formula; system; theory; average iron–iodine bond length [Å]; average Fe–OH₂ bond length [Å]; number of solute–outer water hydrogen bonds with the solute as donor; number of hydrogen bonds accepted from outer-sphere water molecules
monocation [FeI2(H2O)4]⁺ in water solution; octahedral sextet, five unpaired electrons; B3LYP-D4/C-PCM with 12 explicit outer waters; 2.748; 2.089; 7; 5